Simulation summary

- SrTiO₃ with an amorphous structure, reaction Ti-O + NH3 → Ti-NH2 + H-O of one molecule with one Ti-O bond, at one 1.98 Å bond picked for a low transition state and for a low product, with the attacked Ti bonded to 5 O, and the leaving O to 3 Ti and 1 Sr at angles of 96°, 107° and 156° to the bond: r2SCAN+rVV10 (remark: this method missed its lab check on reaction energies; a learned potential made the glass; other bonds change too; the search is unsure in glasses with a metal; the attacked bond doesn't fully break) free energy of reaction (each gas at 1 bar, 25 °C) 0.48 eV, free energy of reaction (each gas at 1 bar, 400 °C) 1.12 eV, free energy of reaction (each gas at 1 bar, 900 °C) 1.92 eV
- CaMgSi₂O₆ with an amorphous structure, reaction Mg-O + HF → Mg-F + H-O of one molecule with one Mg-O bond, at one 1.9 Å bond picked for a low transition state, with the attacked Mg bonded to 4 O, and the leaving O to 1 Si and 1 Mg at an angle of 141° to the bond: r2SCAN+rVV10 (remark: this method missed its lab check on reaction energies; a learned potential made the glass; other bonds change too; the search is unsure in glasses with a metal; the molecule falls apart with no barrier; the attacked bond doesn't fully break) free energy of reaction (each gas at 1 bar, 25 °C) -0.72 eV, free energy of reaction (each gas at 1 bar, 400 °C) -0.13 eV, free energy of reaction (each gas at 1 bar, 900 °C) 0.63 eV
- BSG (Si₃₀B₈O₇₂, B:Si = 4:15), reaction Si-O + NH3 → Si-NH2 + H-O of one molecule with one Si-O bond, at one 1.61 Å bond picked as typical, with the attacked Si bonded to 4 O, and the leaving O to 2 Si at an angle of 153° to the bond: r2SCAN+rVV10 (remark: this method missed its lab check on reaction energies; the glass is a bond-switching model) free energy of reaction (each gas at 1 bar, 25 °C) 1.40 eV, free energy of reaction (each gas at 1 bar, 400 °C) 2.01 eV, free energy of reaction (each gas at 1 bar, 900 °C) 2.77 eV
- InGaZnO₄ with an amorphous structure, reaction In-O + HBr → In-Br + H-O of one molecule with one In-O bond, at one 2.19 Å bond picked as typical, with the attacked In bonded to 6 O, and the leaving O to 4 In at angles of 108°, 112° and 139° to the bond: r2SCAN+rVV10 (remark: this method missed its lab check on reaction energies; a learned potential made the glass; other bonds change too; the search is unsure in glasses with a metal; the molecule falls apart with no barrier; the attacked bond doesn't fully break) free energy of reaction (each gas at 1 bar, 25 °C) 2.55 eV, free energy of reaction (each gas at 1 bar, 400 °C) 3.16 eV, free energy of reaction (each gas at 1 bar, 900 °C) 3.96 eV